Computed values

When the gas-phase dissociative electron attachment e⁻ + GaBr3(SMe2) → GaBr2(SMe2) + Br⁻ is calculated with ωB97M-V//ωB97X-D3(BJ) (remark: not checked against measurements), the thermochemical threshold at 0 K is 0.45 eV.
We ran CCSD(T)//ωB97X-D3(BJ) on the gas-phase electron–AuF₂ collision process yielding the AuF⁺ fragment ion, a neutral F atom and 2 free electrons (remark: not checked against measurements) and found that its thermochemical threshold at 0 K is 13.84 eV.
When the gas-phase dissociative electron attachment e⁻ + SiCl2(OEt) → SiCl(OEt) + Cl⁻ is calculated with ωB97M-V//ωB97X-D3(BJ) (remark: not checked against measurements), the thermochemical threshold at 0 K is -1.03 eV.
When the gas-phase dissociative electron attachment e⁻ + CrO2(NH2)2 → CrO2(NH2)⁻ + NH2 is calculated with PBE0-D3(BJ)//ωB97X-D3(BJ) (remark: not checked against measurements; the double hybrid and the other functionals disagree; a structure keeps a stray imaginary mode), the thermochemical threshold at 0 K is 0.35 eV.
We ran r2SCAN-D4//ωB97X-D3(BJ) on the gas-phase dissociative ionization e⁻ + Mo(MeCp)(CO)2 → Mo(MeCp)(CO)⁺ + CO + 2 e⁻ (remark: not checked against measurements) and found that its thermochemical threshold at 0 K is 8.66 eV.
When electron ionization of gaseous Fe(CO)₃(N₂) with neutral loss of Fe(CO)₃ to leave N₂⁺ and 2 free electrons is calculated with B2GP-PLYP-D3(BJ)//ωB97X-D3(BJ) (remark: not checked against measurements; spin-contaminated), the thermochemical threshold at 0 K is 15.92 eV.
When the ionizing collision of an electron with a free PCl₂(SH) molecule producing PCl(SH) + Cl⁺ + 2e is calculated with PBE0-D3(BJ)//ωB97X-D3(BJ) (remark: not checked against measurements), the thermochemical threshold at 0 K is 16.19 eV.
When the gas-phase ion-pair formation e⁻ + Te(tBu)F → TeF⁻ + tBu⁺ + e⁻ is calculated with PBE0-D3(BJ)//ωB97X-D3(BJ) (remark: not checked against measurements), the thermochemical threshold at 0 K is 6.69 eV.
When the gas-phase ion-pair formation e⁻ + MePO3H2 → CH2P(O)(OH)2⁺ (rearranged) + H⁻ + e⁻ (parent molecule: methylphosphonic acid) is calculated with PBE0-D3(BJ)//ωB97X-D3(BJ) (remark: not checked against measurements), the thermochemical threshold at 0 K is 11.88 eV.
We ran B2GP-PLYP-D3(BJ)//ωB97X-D3(BJ) on the gas-phase dissociative electron attachment e⁻ + ZnH(tBu) → Zn(tBu)⁻ + H (remark: not checked against measurements) and found that its thermochemical threshold at 0 K is 2.24 eV.
We ran CCSD(T)//ωB97X-D3(BJ) on the gas-phase dissociative electron attachment e⁻ + CH2=C=O → CHCO⁻ + H (parent molecule: ketene) (remark: not checked against measurements) and found that its thermochemical threshold at 0 K is 2.21 eV.
When the gas-phase DEA channel SiH(OH)₂ + e⁻ → SiH(OH) + OH⁻ is calculated with B2GP-PLYP-D3(BJ)//ωB97X-D3(BJ) (remark: not checked against measurements), the thermochemical threshold at 0 K is 2.25 eV.
When the gas-phase dissociative electron attachment e⁻ + TiEtCl3 → TiCl3 + C2H5⁻ is calculated with r2SCAN-D4//ωB97X-D3(BJ) (remark: not checked against measurements), the thermochemical threshold at 0 K is 2.60 eV.
When the gas-phase dissociative electron attachment e⁻ + Mo(CO)3(CNMe) → Mo(CO)3⁻ + CNMe (CNMe: methyl isocyanide) is calculated with r2SCAN-D4//ωB97X-D3(BJ) (remark: not checked against measurements), the thermochemical threshold at 0 K is 0.54 eV.
We ran r2SCAN-D4//ωB97X-D3(BJ) on the gas-phase dissociative electron attachment e⁻ + C2HF → C2H⁻ + F (parent molecule: fluoroacetylene) (remark: not checked against measurements) and found that its thermochemical threshold at 0 K is 2.67 eV.
We ran B2GP-PLYP-D3(BJ)//ωB97X-D3(BJ) on the gas-phase dissociative ionization e⁻ + GaMe2(SiH3) → GaMe2⁺ + SiH3 + 2 e⁻ (remark: not checked against measurements) and found that its thermochemical threshold at 0 K is 8.81 eV.